Relaxed structures from a DFT study of Sc on Hf's site next to Sn on Hf's site in HfO2 (P21/c)

They can include metastable forms, forms that only their symmetry keeps from distorting, and reference structures, such as a clean host or a free molecule. Many lattices were held, and may come from another functional. Learned potentials proposed many of the starting structures, and made any amorphous part.

A supercell with the defect (46 Hf, 96 O, 1 Sc and 1 Sn atoms, charge -1), relaxed in r2SCAN:
144
Lattice="-4.2489 10.3633 -5.2169 4.2489 10.3633 5.2169 11.0918 -5.1816 -5.2374" pbc="T T T"
Sc 7.76 5.383 -8.924
O 6.138 6.509 -7.929
O 6.624 3.758 -7.7
O 6.667 9.023 -7.732
O 8.449 0.884 -7.05
O 3.361 6.043 -7.027
O 8.496 6.061 -7.016
O 8.48 11.232 -7.04
Hf 5.102 4.966 -6.766
Hf 5.091 10.133 -6.753
Sn 7.33 2.415 -6.278
Hf 2.187 7.549 -6.312
Hf 7.304 7.53 -6.337
O 9.008 -1.708 -6.03
O 3.905 3.47 -6.025
O 9.053 3.466 -6.018
O -1.2 8.643 -6.033
O 3.906 8.636 -6.032
O 9.02 8.644 -6.043
O 10.812 -3.895 -5.38
O 5.757 1.285 -5.375
O 10.857 6.444 -5.35
O 10.847 11.614 -5.372
O 10.847 1.262 -5.345
O 0.625 6.429 -5.337
O 5.73 6.432 -5.329
O 0.624 11.618 -5.347
O 5.726 11.617 -5.343
O 6.237 3.934 -5.112
O 1.112 9.105 -5.114
O 6.219 9.104 -5.12
O 8.069 1.717 -4.406
O 2.932 6.902 -4.415
O 8.047 6.898 -4.423
O -2.178 12.102 -4.429
O 2.935 12.083 -4.423
O 8.04 12.079 -4.431
Hf 9.766 7.983 -4.153
Hf 9.779 13.164 -4.15
Hf 9.791 -2.409 -4.141
Hf 4.653 2.812 -4.144
Hf 9.794 2.813 -4.128
Hf -0.468 7.998 -4.128
Hf 4.656 7.985 -4.141
Hf -0.481 13.159 -4.145
Hf 4.653 13.168 -4.14
Hf 6.889 0.208 -3.709
Hf 11.984 0.213 -3.717
Hf 1.75 5.399 -3.694
Hf 6.877 5.403 -3.701
Hf 11.99 5.403 -3.714
Hf 1.756 10.576 -3.702
Hf 6.87 10.576 -3.711
Hf 11.969 10.588 -3.728
Hf 6.877 15.76 -3.704
O 8.596 -0.885 -3.422
O 3.475 4.313 -3.422
O 8.592 4.308 -3.419
O -1.605 9.48 -3.402
O 3.481 9.496 -3.424
O 8.574 9.474 -3.43
O 3.473 14.671 -3.422
O 8.595 14.675 -3.433
O 10.367 11.63 -2.806
O 5.309 1.328 -2.749
O 10.416 1.328 -2.732
O 0.183 6.521 -2.719
O 5.305 6.517 -2.726
O 10.41 6.505 -2.74
O 0.2 11.701 -2.73
O 5.301 11.697 -2.732
O 5.299 16.878 -2.734
O 5.792 -1.339 -2.508
O 5.789 3.846 -2.506
O 10.908 3.846 -2.507
O 0.665 3.856 -2.491
O 0.71 9.032 -2.496
O 5.789 9.028 -2.505
O 10.901 9.008 -2.52
O 0.678 14.213 -2.499
O 5.788 14.209 -2.503
O 2.51 0.875 -1.819
O 7.618 0.862 -1.81
O 2.504 6.059 -1.807
O 7.618 6.051 -1.808
O 12.725 6.054 -1.82
O 2.512 11.243 -1.81
O 7.613 11.232 -1.817
O 2.502 16.418 -1.814
Hf 9.347 10.155 -1.554
Hf 4.221 -0.219 -1.533
Hf -0.914 4.974 -1.513
Hf 4.222 4.965 -1.526
Hf 9.339 4.966 -1.532
Hf -0.905 10.155 -1.543
Hf 4.223 10.15 -1.53
Hf -0.893 15.323 -1.526
Hf 4.216 15.332 -1.529
Hf 1.318 2.362 -1.071
Hf 6.439 2.372 -1.1
Hf 11.555 2.369 -1.097
Hf 1.322 7.562 -1.091
Hf 6.441 7.559 -1.093
Hf 11.556 7.556 -1.102
Hf 1.324 12.74 -1.092
Hf 6.444 12.739 -1.096
Hf 1.316 17.934 -1.088
O 3.043 3.47 -0.82
O 8.157 3.46 -0.818
O 13.251 3.468 -0.826
O 3.046 8.648 -0.809
O 8.158 8.644 -0.82
O 3.04 13.834 -0.8
O 4.868 6.44 -0.118
O 9.982 6.442 -0.126
O 4.872 11.623 -0.119
O 0.239 3.935 0.114
O 5.36 3.924 0.101
O 10.468 3.926 0.103
O 0.25 9.109 0.12
O 5.361 9.108 0.104
O 10.465 9.122 0.096
O 0.242 14.286 0.108
O 5.358 14.284 0.114
O 0.224 19.449 0.091
O 2.068 6.907 0.806
O 7.185 6.9 0.796
O 12.29 6.906 0.796
O 2.075 12.085 0.805
O 7.197 12.075 0.79
O 2.071 17.259 0.791
Hf 3.787 7.995 1.085
Hf 8.903 7.992 1.072
Hf 3.787 13.18 1.095
Hf 6 5.397 1.517
Hf 6.004 10.584 1.515
O 2.617 4.322 1.794
O 2.613 9.495 1.806
O 7.724 9.49 1.792
O 2.599 14.677 1.818
O 4.436 6.523 2.487
O 4.441 11.698 2.486
O 4.931 9.038 2.71
Hf 3.365 10.148 3.717
